First-principles data

zinc-blende ZnTe, Sc-for-Zn substitution (Sc_Zn), net magnetization 0 μB (q = +1), 1 μB (q = 0) by DFT-r2SCAN (remark: such values missed their lab check) => PL FWHM (0 K, electron capture, initial charge +1) 0.12 eV, PL band width W(0 K) for hole capture by the 0 state 0.12 eV